Calculated properties

Compound; Symmetry; Case; Functional; Remark; Result; observed
cubic In6Zr; No. 225; -; DFT-HSE06; without LO-TO splitting; highest-frequency Γ mode without LO–TO splitting 181 cm⁻¹; -
hexagonal SnCrO2; No. 194; all spins aligned parallel; r2SCAN+SOC; -; net magnetic moment μ 0.75 μ_B/atom; -
triclinic C10H8Br2Cl2N2Pt; No. 2; -; HSE06+D3(BJ); -; calculated band gap 3.33 eV; -
Sr3V2O8; R-3m; -0.75% uniaxial strain along [1-100]; DFT-r2SCAN; doubtful; CBM effective mass 2.20 m₀; -
cubic Mn; No. 229; at 10 gigapascals; CHGNet 0.3.0 (machine-learned potential); -; enthalpy difference with respect to the P63/mmc structure 38.31 meV/atom; -
rhombohedral GeSi5; No. 155; -; DFT-PBEsol; -; "GH 58.80 GPa; E_Hill 144.8 GPa; C11 178.6 GPa; C12 51.49 GPa; C13 36.35 GPa"; -
orthorhombic CrMo2W2C5; No. 38; -; DFT-PBEsol; doubtful: it includes the strain energy of another functional's geometry; formation enthalpy -0.20 eV/atom; -
rhombohedral TaBiBa2O6; -; at 6 gigapascals; DFT-PBEsol; -; relative volume change -4.020 %; -
tetragonal GaNi5P; No. 123; (100) in-plane biaxial strain of +1%; DFT-PBEsol; -; atomic volume 11.3 Å^3/atom; -
IrSn2; Fm-3m; -0.8% biaxial strain in the (001) plane; DFT-HSE06; -; calculated band gap 0.00 eV; unstrained IrSn2 (Fm-3m): band gap 0 eV (a metal, no gap)
orthorhombic Al4GaNAs4; No. 44; -; DFT-r2SCAN; -; calculated smallest direct gap 0.278 eV; -
orthorhombic TlCs2As; No. 38; -; SevenNet-0 (machine-learned potential); doubtful: it relaxed to a cell whose proportions differ from the given one's by over 8%; B0 10 GPa; -
tetragonal ScMg2O4; No. 139; -; DFT-r2SCAN; -; atomic volume 12.3 Å^3/atom; -
trigonal Zn3NiBa2Si2; No. 156; -; DFT-r2SCAN; -; "density of states within about 0.2 eV of the Fermi energy 0.404 states/eV per atom; GH 24.05 GPa; E_Hill 62.95 GPa; C11 110.4 GPa; C12 52.08 GPa; C13 28.78 GPa"; -
monoclinic MgSrSCl2; No. 10; -; rev-vdW-DF2; -; CBM effective mass 0.32 m₀; -
hexagonal ZrU2; No. 191; -; DFT-PBEsol; without LO-TO splitting; highest-frequency Γ mode without LO–TO splitting 183 cm⁻¹; -
tetragonal Cu4Cl2IBr; No. 82; -; GFN1-xTB (tight binding); -; "C13 50.24 GPa; C33 67.68 GPa; C44 20.57 GPa; Poisson's ratio (Hill) 0.384; speed of sound (longitudinal, polycrystalline) 3.976 km s⁻¹; polycrystalline transverse sound velocity 1.724 km s⁻¹"; -
monoclinic C10H4N2S2; No. 14; (010) in-plane biaxial strain of +1%; DD-r2SCANH; -; calculated band gap 3.76 eV; -
rhombohedral Zr2Hf3C4N; No. 160; -; DFT-HSE06; -; density of states within about 0.2 eV of the Fermi energy 0.125 states/eV per atom; -
NpOs2; Fd-3m; -; DFT (LDA); -; B0 263 GPa; -
orthorhombic Co2FeMnAs2; No. 26; -; MACE-MPA-0 (machine-learned potential); -; atomic volume 12.9 Å^3/atom; -
tetragonal WY2; No. 139; -; DFT-r2SCAN; -; "a 3.388 Å; lattice constant c 13.86 Å; ρ 7.549 g/cm3; average distance from each atom to its closest neighbor 3.012 Å; smallest first-neighbour distance of yttrium 3.012 Å; distance from Y to its farthest first-shell neighbor 3.012 Å"; -
rhombohedral Sn3ZrLu4O14; No. 166; -; MACE-MPA-0 (machine-learned potential); -; lowest optical-branch frequency at the BZ center (negative for an imaginary mode) 34.83 cm⁻¹; -
h-BN; -; (0001) in-plane biaxial strain of -4.5%; r2SCAN+rVV10; -; CBM effective mass 0.54 m₀; -